Computed values

Compound	Case	Theory	Remark	Smallest bond length d(O–H) [Å]	Maximum bond distance r_max(O–H) [Å]	O-Hf bond distance [Å]	H···acceptor distance of the hydrogen bond donated to O [Å]
hydroxylated m-HfO2(-111) termination (per nm²: 2.3 terminal OH, 2.3 μ-OH, 2.3 H2O)	surface O atom (bonded to 2 H and Hf; donating an H bond to O; 0.3 Å above the adsorbate-free surface's top heavy atom; one of 2 alike) beside intact adsorbed hexafluoroacetylacetone (enol), surface coverage 0.76 nm⁻²	r2SCAN+rVV10	at best metastable, as a reacted form is lower; a bond of the surface opens	0.97	1.00	2.33	1.82